DFT results

KTl2Ag3S3 (R-3c), gap: HSE06, wavelength: 2000, thickness: 500 by r²SCAN+rVV10 with independent particles and HSE06's gap, at 2000 nm → index of refraction at λ = 2000 nm (if hν is below the direct bandgap) 2.90, birefringence at 2000 nm (if below the direct band gap) 0.206
Pd3BrCl5 (P-1), gap: HSE06, wavelength: 2000, thickness: 500 by r²SCAN+rVV10 with independent particles and HSE06's gap, at 2000 nm → index of refraction at λ = 2000 nm (if hν is below the direct bandgap) 2.19, birefringence at 2000 nm (if below the direct band gap) 0.619